DFT results

Formula, System, Method, Remark, Result
In dangling bond (backed by two P and one O) with added OH near the interface of Al2O3 on In-terminated InP(001), "0.3 Å from interface 2 on the InP side, bottom cation-terminated InP(001) surface in contact with Al2O3", r²SCAN, "one site in one model; the defect moves or rebonds away from this site; the site was built around H, so may be tight; a lower structure may be missing; the passivant also bonds to other atoms; not checked against measurements", "ΔE_b (positive if bound) relative to a free OH radical for E_F = E_VBM(InP) 3.11 eV; passivation energy relative to a free OH radical (positive for binding), mid-gap Fermi level in InP 3.61 eV; binding energy (positive if bound) relative to a free OH radical, Fermi level at the CBM of InP 4.11 eV"
Ge dangling bond (backed by two Si and one Ge) with added OH near the interface of SiO2 on relaxed Si0.75Ge0.25(001), "0.9 Å deep in Si0.75Ge0.25, measured from interface 1", HSE06, "one site in one model; the site was built around H, so may be tight; a lower structure may be missing; the passivant also bonds to other atoms; its rebonding leaves an atom further out short of a bond; not checked against measurements", "energy released on binding a free OH radical (positive if bound), charge +1 throughout 3.69 eV"